Simulation summary

formula	space group	functional	formation energy [eV per atom]
TlCdInI2Br4	C2, monoclinic	MACE-MPA-0 (machine-learned potential)	-0.93